Calculated properties

Cu (Fm3̄m, cubic), under uniaxial compression along [100], all other stress components relaxed; DFT (r2SCAN); shortest Cu–Cu bond length at peak stress among bonds present in the unstrained crystal: 2.48 angstrom; maximum Cu-Cu distance at maximum stress among pairs that are neighbors at zero strain: 2.64 angstrom